{"compound": "O on C's site with added H near the interface of SiO2 on the polar faces of 4H-SiC", "system": "4.2 Å into the 4H-SiC from interface 1, the Si face, (0001), of 4H-SiC against SiO2", "method": "r2SCAN", "remark": "one site in one model; this method missed its lab check", "Si-H bond distance, charge state +1 [Å]": 1.455, "Si-H stretch harmonic vibrational frequency in the +1 charge state [cm⁻¹]": 2329, "anharmonic Si–H stretching frequency, charge state +1 [cm⁻¹]": 2271, "harmonic ω(Si-D) at charge state +1 [cm⁻¹]": 1676, "anharmonically corrected Si-D stretch wavenumber for charge state +1 [cm⁻¹]": 1645}
{"compound": "O vacancy with added 2 H near the interface of SiO2 on Si(001) (model 3)", "system": "1.8 Å into the amorphous SiO2 from interface 1", "method": "r2SCAN", "remark": "one site in one model; its depth differs with its charge; this method missed its lab check", "Si-H bond distance, charge state 0 [Å]": 1.489, "Si-H stretch harmonic vibrational frequency in the 0 charge state [cm⁻¹]": 2183, "anharmonic Si–H stretching frequency, charge state 0 [cm⁻¹]": 2117, "harmonic ω(Si-D) at charge state 0 [cm⁻¹]": 1571, "anharmonically corrected Si-D stretch wavenumber for charge state 0 [cm⁻¹]": 1536}